Computed values

[ωB97M(2)//PBE0-D3(BJ)] gas-phase reaction GeMe4 + HF → GeMe3F + CH4 (remark: not checked against measurements; the barrier from the reactants' complex may be much higher): one-step barrier height in enthalpy at 298 K with respect to the free reactants = 149.0 kJ/mol
[PW6B95-D3(BJ)//ωB97X-D3(BJ)] conversion of Ir(acac)(CO) to Ir(C2H5)(acac)I(CO) by vapor-phase oxidative addition of CH3CH2I, acac: acetylacetonate (remark: the same calculation in ωB97M-V missed its lab check on activation energies; backside and radical paths weren't searched): enthalpic barrier at 298 K from infinitely separated reactants along the singlet reaction path = -59.6 kJ/mol